Simulation summary

According to CCSD(T)//ωB97X-D3(BJ), the gas-phase dissociative ionization e⁻ + furan → C4H3O (SMILES [c]1ccoc1) + H⁺ + 2 e⁻ has a minimum energy thermochemically required for the reaction at 0 K of 18.72 eV.
At the r2SCAN-D4//ωB97X-D3(BJ) level, the gas-phase dissociative electron attachment e⁻ + BMe2(NCO) → BMe(NCO) + CH3⁻ (remark: not checked against measurements) shows a minimum energy thermochemically required for the reaction at 0 K of 4.14 eV.
According to PBE0-D3(BJ)//ωB97X-D3(BJ), dissociative electron attachment to gas-phase MoO₂Br yielding MoOBr⁻ + O (remark: not checked against measurements; a ground state's spin is unsure) has a minimum energy thermochemically required for the reaction at 0 K of 4.69 eV.
According to B2GP-PLYP-D3(BJ)//ωB97X-D3(BJ), Ta(SH)₂⁻ formation through loss of neutral SH in DEA to gaseous Ta(SH)₃ (remark: not checked against measurements; a ground state's spin is unsure; the neutral has a lower form) has a minimum energy thermochemically required for the reaction at 0 K of 2.69 eV.
At the B2GP-PLYP-D3(BJ)//ωB97X-D3(BJ) level, the gas-phase electron-impact dissociative ionization SiH(OH) + e⁻ → OH⁺ + SiH + 2e⁻ (remark: not checked against measurements) shows a minimum energy thermochemically required for the reaction at 0 K of 18.00 eV.
At the B2GP-PLYP-D3(BJ)//ωB97X-D3(BJ) level, the gas-phase dissociative ionization e⁻ + RuEt → Ru⁺ + C2H5 + 2 e⁻ (remark: not checked against measurements; a species has a lower, rearranged form; an atom's spin-orbit lowering may be too small) shows a minimum energy thermochemically required for the reaction at 0 K of 9.24 eV.
According to ωB97M-V//ωB97X-D3(BJ), the gas-phase dissociative ionization e⁻ + TiCl4(NMe3) → TiCl4⁺ + NMe3 + 2 e⁻ (remark: not checked against measurements) has a minimum energy thermochemically required for the reaction at 0 K of 12.04 eV.
At the ωB97M-V//ωB97X-D3(BJ) level, the gas-phase dissociative electron attachment e⁻ + AlMe(SiMe3) → Al(SiMe3) + CH3⁻ (remark: not checked against measurements) shows a minimum energy thermochemically required for the reaction at 0 K of 2.08 eV.